[r²SCAN] Ni3AgSn2Sb (space group Cm): density of states within about 0.2 eV of the Fermi energy = 0.428 states/eV per atom
[HSE06+D3(BJ)] Pt3TeSe5 (space group R3): density of states within about 0.2 eV of the Fermi energy = 0.118 states/eV per atom
[rVV10] VPtSe3Te (space group Pm), sheet, 2 layers: density of states within about 0.2 eV of the Fermi energy = 0.432 states/eV per atom, near-EF spin polarization = 68.99 %, maximum local spin moment = 1.096 μB
[WC] AuCu₂ (space group I4/mmm, tetragonal), (110)-oriented surface, 6.5 Å film: density of states within about 0.2 eV of the Fermi energy = 0.260 states/eV per atom
[r2SCAN+SOC] Ca₂Sc₂Sb₂P (space group I4/mmm, tetragonal), (100)-oriented surface, 7.2 Å film: density of states within about 0.2 eV of the Fermi energy = 0.639 states/eV per atom
[GGA-PBEsol] RuCoGaGe (space group F4̄3m, cubic), (110)-oriented surface, 6.2 Å film: density of states within about 0.2 eV of the Fermi energy = 0.806 states/eV per atom
[r²SCAN] YAu₆Al (space group C2/m, monoclinic), (010)-oriented surface, 6.5 Å film: density of states within about 0.2 eV of the Fermi energy = 0.323 states/eV per atom
[GGA-PBEsol] Co₃Ni (space group Pmmn, orthorhombic), (100)-oriented surface, 4.0 Å film: density of states within about 0.2 eV of the Fermi energy = 0.962 states/eV per atom, near-EF spin polarization = -63.61 %, maximum local spin moment = 1.786 μB
[HSE06] Au₅Ag₂ (space group C2/c, monoclinic), (001)-oriented surface, 11.2 Å film: density of states within about 0.2 eV of the Fermi energy = 0.234 states/eV per atom
[r2SCAN+rVV10] La₃FeGa₃Ge₂ (space group P6̄2m, hexagonal): density of states within about 0.2 eV of the Fermi energy = 0.445 states/eV per atom
[v2-sregTM] CaSc4Ga5 (space group P4/mmm), (101) surface, 9.9 Å film: density of states within about 0.2 eV of the Fermi energy = 0.642 states/eV per atom
[MS-PBEl] Co₂AgAl₃ (space group P4/mmm, tetragonal), (110)-oriented surface, 4.0 Å film: density of states within about 0.2 eV of the Fermi energy = 0.432 states/eV per atom, near-EF spin polarization = -12.45 %, maximum local spin moment = 1.155 μB
[LDA] KCrOsO6 (space group P312) (remark: not the ground state): density of states within about 0.2 eV of the Fermi energy = 0.524 states/eV per atom, near-EF spin polarization = 11.55 %, maximum local spin moment = 1.732 μB
[TM] Sr₃RhIn₃Sn₂ (space group P6̄2m, hexagonal): density of states within about 0.2 eV of the Fermi energy = 0.660 states/eV per atom
[GGA-PBEsol] CoV, (110) thin film, about 10 Å thick: density of states within about 0.2 eV of the Fermi energy = 1.126 states/eV per atom, near-EF spin polarization = 45.94 %, maximum local spin moment = 1.250 μB
[HISS] Sc2HfZn6 (space group P6/mmm), (10-10) surface, 6.4 Å film: density of states within about 0.2 eV of the Fermi energy = 0.665 states/eV per atom
[HSE06] MnFeB₂ (space group Amm2, orthorhombic), (010)-oriented surface, 5.8 Å film: density of states within about 0.2 eV of the Fermi energy = 0.296 states/eV per atom, near-EF spin polarization = -0.08 %, maximum local spin moment = 3.687 μB
[HSEsol] ZrTi2Nb2N5 (space group I4mm): density of states within about 0.2 eV of the Fermi energy = 0.329 states/eV per atom
[LDA] Zr₅Ru₄Ni (space group P4/mmm, tetragonal), (110)-oriented surface, 9.1 Å film: density of states within about 0.2 eV of the Fermi energy = 0.807 states/eV per atom
[HSE12+SOC] WMo₂Si₆ (space group Fmmm, orthorhombic), (001)-oriented surface, 20.3 Å film: density of states within about 0.2 eV of the Fermi energy = 0.130 states/eV per atom
[r²SCAN] Sc4SiPS2 (space group I-4m2), (100) surface, 10.5 Å film (remark: doubtful): density of states within about 0.2 eV of the Fermi energy = 0.261 states/eV per atom
[r2SCAN+rVV10] Ru₂Co₃ (space group C2/m, monoclinic): density of states within about 0.2 eV of the Fermi energy = 0.940 states/eV per atom, near-EF spin polarization = -2.37 %, maximum local spin moment = 2.001 μB
[HSE06] MgLaCuGa₂ (space group I4̄m2, tetragonal), (100)-oriented surface, 8.5 Å film: density of states within about 0.2 eV of the Fermi energy = 0.382 states/eV per atom
[r²SCAN] YAuAgAl (space group F4̄3m, cubic), (110)-oriented surface, 4.8 Å film (remark: doubtful): density of states within about 0.2 eV of the Fermi energy = 0.352 states/eV per atom
[r2SCAN+SOC] PtAu₄ (space group I4/m, tetragonal), (101)-oriented surface, 6.9 Å film: density of states within about 0.2 eV of the Fermi energy = 0.357 states/eV per atom
[r²SCAN] BaMg₂Ga₆ (space group Immm, orthorhombic), (100)-oriented surface, 4.3 Å film: density of states within about 0.2 eV of the Fermi energy = 0.308 states/eV per atom
[LDA] HfPt₂Au (space group P4/mmm, tetragonal), (110)-oriented surface, 9.7 Å film: density of states within about 0.2 eV of the Fermi energy = 0.405 states/eV per atom
[r²SCAN] NiCuAl (space group Cmcm), (010) surface, 17.6 Å film: density of states within about 0.2 eV of the Fermi energy = 0.409 states/eV per atom
[TM] Cu8In (space group I4/mmm): density of states within about 0.2 eV of the Fermi energy = 0.321 states/eV per atom
[r²SCAN] Pu₂Rh₂In (space group P4/mbm, tetragonal), (100)-oriented surface, 3.7 Å film: density of states within about 0.2 eV of the Fermi energy = 1.094 states/eV per atom, near-EF spin polarization = 50.68 %, maximum local spin moment = 4.842 μB
[rev-vdW-DF2] LaPtAlSi₂ (space group I4mm, tetragonal), (100)-oriented surface, 6.5 Å film: density of states within about 0.2 eV of the Fermi energy = 0.444 states/eV per atom
[HSE06] ScPd2In2 (space group P-3m1), (0001) surface, 5.5 Å film (remark: doubtful): density of states within about 0.2 eV of the Fermi energy = 0.338 states/eV per atom